formula  space group  system  method  remark  result
monoclinic Hf2N2O  C2/c  (001) facet, t_film = 7.2 Å  LDA  -  calculated minimum direct band gap 2.992 eV
monoclinic BiSb3Se2Te4  Pm  two-dimensional crystal, N = 2 layers  PBE+D3  doubtful  electron affinity 4.14 eV